Calculated properties

TPSS gives CdAlInS₄ (I-4) (remark: doubtful: it includes the strain energy of another functional's geometry) a formation energy per atom of -0.72 eV atom⁻¹.